First-principles data

GGA-PBEsol gives Fe2Pd in P-6m2 (remark: doubtful) an atomic volume of 12.7 Å³ per atom.